Simulation summary

- melt-quenched amorphous Ge0.22Te0.78O2: r²SCAN+rVV10 (remark: a learned potential made the glass) density d 5.32 g cm⁻³
- melt-quenched amorphous Nb0.33Al0.29Ti0.2Ge0.18O2.02: r²SCAN+rVV10 (remark: a learned potential made the glass) density d 4.09 g cm⁻³